Computed values

We ran DFT-PBEsol on randomly distributed Zn_Ru substitutional defects in AlRu (Pm3̄m) (c = 6.1/100 per lattice site, or 12% relative to Ru sites only) and found that its atomic RMSD from ideal lattice sites is 0.10 angstrom and its maximum principal strain relative to the perfect crystal at equal volume, in any cell, ±2 percentage points is 0.7 %.
When randomly distributed Nb_W substitutional defects in W (Im3̄m) (defect-to-lattice-site ratio 12.0:100) is calculated with DFT-PBEsol, the atomic RMSD from ideal lattice sites is 0.02 angstrom and the maximum principal strain relative to the perfect crystal at equal volume, in any cell, ±2 percentage points is 0.1 %.